HSE run on c-silicon, substitutional Pt dopant, charge +1, spin 1/2, about C3v symmetry, nucleus: Si with 4 Si at 2.35 to 2.36 Å, 3.8 Å from the atom with the most spin, mean of 3 alike (remark: the isotropic part lacks core polarization) finished: ²⁹Si isotropic hyperfine coupling constant = -16.4 MHz, ²⁹Si anisotropic hyperfine parameter b (with A∥ = a + 2b) = -4.05 MHz